Calculated properties

Ta_i in rhombohedral barium titanium oxide (R3m, rhombohedral) was studied in DD-RSH-CAM (remark: the guest may have taken a host atom's site; this charge state isn't settled), where its distance from the Ta atom to its nearest neighbour, O (charge +5) equals 1.86 Å, its distance from the Ta atom to its nearest neighbour, O (charge +4) equals 1.89 Å and its distance from the Ta atom to its nearest neighbour, O (charge +3) equals 1.88 Å.